Simulation summary

amorphous HfO2 with 6.7 OH per nm², (cyclopentadienyl)tris(dimethylamido)hafnium adsorbed on a full inhibitor layer of trimethoxy(propyl)silane (bound by Si(nPr)(OMe)3 + H* → SiC5H13O2* + CH4O; 2.5 per nm²), less one molecule per cell,, 1.19 nm² cell by transition-state theory on r²SCAN+rVV10 (remark: not checked against measurements; one patch of a glass that a learned potential made; with estimated vibrations) -> activation energy for molecular desorption from the Arrhenius equation at 250 °C 0.95 eV, lg(A/s⁻¹) for desorption of the undissociated molecule, T = 250 °C 19.1, decadic logarithm of the molecular desorption rate constant in s⁻¹ at 150 °C 7.8, decadic logarithm of the molecular desorption rate constant in s⁻¹ at 250 °C 10.0, decadic logarithm of the molecular desorption rate constant in s⁻¹ at 350 °C 11.4
methylated amorphous SiO2 (a model of SiOCH), with 2.8 Si-CH3 and 1.4 OH per nm², carrying the product of O-H* + WF6 → O-WF5* + HF, H2 adsorbed, 1.45 nm² cell by transition-state theory on rev-vdW-DF2//r²SCAN+rVV10 (remark: not checked against measurements; one patch of a glass that a learned potential made; the slab may have a lower form) -> activation energy for molecular desorption from the Arrhenius equation at 250 °C 0.01 eV, decadic logarithm of the molecular desorption rate constant in s⁻¹ at 150 °C 12.3, decadic logarithm of the molecular desorption rate constant in s⁻¹ at 250 °C 12.3, decadic logarithm of the molecular desorption rate constant in s⁻¹ at 350 °C 12.3, decadic logarithm of the molecular desorption rate constant in s⁻¹ at 450 °C 12.3